Calculated properties

* bilayer of SnSSe (Se-Sn-S from the bottom) on SnSSe (S-Sn-Se from the bottom) in AbC AbC stacking, sites lettered from the bottom, anions in capitals: optB86b-vdW (remark: not checked against measurements) theoretical electronic band gap 0.77 eV
* monolayer H-MoTe2 on a polar monolayer of α-In2Se3-type Ga2Te3, 2×2 on √3×√3 cells, rotated by 30°, the polar layer strained to fit, the polar layer's dipole away from H-MoTe2, which lies on its sixfold side: HSE06 on r²SCAN+rVV10 geometries (remark: not checked against measurements) theoretical electronic band gap 0.45 eV
* Zn-doped tetragonal (P42/nmc) Hf₀.₅Zr₀.₅O₂ with Zn on 3.12% of cation sites and compensating vacancies on 1.56% of O sites, clamped to the polar phase's (111) plane at 0% biaxial strain, in its own lowest orientation, one quasi-random Zr16Hf15ZnO63 cell: r²SCAN (remark: not checked against measurements) theoretical electronic band gap (counting any defect levels) 4.58 eV
* Hf₀.₂₅Zr₀.₇₅O₂ + 12.5 at.% Y (cation basis), orthorhombic Pbca, antipolar, with 3.12% of O sites empty to balance the dopant charge, stress-free, one quasi-random Zr21Hf7Y4O62 cell: HSE06 on r²SCAN+rVV10 geometries (remark: not checked against measurements) theoretical electronic band gap (counting any defect levels) 5.28 eV
* antipolar orthorhombic (Pbca) ZrO2 with Lu on 6.25% of the cation sites and compensating vacancies on 1.56% of the O sites, clamped to the polar phase's (111) plane at +2% biaxial strain, in its own lowest orientation, one quasi-random Zr30Lu2O63 cell: HSE06 on r²SCAN+rVV10 geometries (remark: not checked against measurements) theoretical electronic band gap (counting any defect levels) 5.07 eV
* Zn/Sn co-doped rocksalt AlN with 8.33% Zn and 8.33% Sn on the cation sites, stress-free, one quasi-random Al40Zn4Sn4N48 cell: PBEsol (remark: the same calculation in HSE06 missed its lab check) theoretical electronic band gap (counting any defect levels) 2.89 eV
* bilayer of H-MoSeTe (Se-Mo-Te from the bottom) on H-MoSeTe (Te-Mo-Se from the bottom) in AbA BaB stacking, sites lettered from the bottom, anions in capitals: rev-vdW-DF2 (remark: not checked against measurements) theoretical electronic band gap 0.66 eV
* polar orthorhombic (Pca21) HfO2 with Gd on 6.25% of the cation sites and compensating vacancies on 1.56% of the O sites, (001) film at 0% biaxial strain, one quasi-random Hf30Gd2O63 cell, uniform polarization reversal with the polar and spacer layers swapping roles: HSE06 on r²SCAN+rVV10 geometries (remark: 4f levels left out) theoretical electronic band gap (at the transition state) 4.91 eV
* barium-doped Hf₀.₅Zr₀.₅O₂ in the polar Pca2_1 phase, Ba on 6.25% of cation sites with compensating V_O on 3.12% of O sites, clamped to the polar phase's (111) plane at -2% biaxial strain, in its own lowest orientation, one quasi-random Hf15Zr15Ba2O62 cell: r²SCAN (remark: not checked against measurements) theoretical electronic band gap (counting any defect levels) 4.34 eV
* rock salt ZnO with Na on 4.17% of the cation sites and Y on 4.17% of the cation sites, stress-free, one quasi-random Zn44Na2Y2O48 cell: r²SCAN (remark: the same calculation in HSE06 missed its lab check) theoretical electronic band gap (counting any defect levels) 1.70 eV
* dual cation-doped m-HfO₂ (P21/c) with La on 12.5% and Si on 6.25% of cation sites and charge-compensating vacancies on 3.12% of O sites, stress-free, one quasi-random Hf26La4Si2O62 cell: HSE06 on r²SCAN+rVV10 geometries (remark: not checked against measurements; a more distorted form of the stress-free monoclinic phase is lower) theoretical electronic band gap (counting any defect levels) 5.46 eV
* layered hexagonal GaN co-doped with 25 cat% Mg and 25 cat% Sn, held flat, stress-free, one quasi-random Ga24Mg12Sn12N48 cell: HSE06 on r²SCAN+rVV10 geometries (remark: this method missed its lab check) theoretical electronic band gap (counting any defect levels) 1.41 eV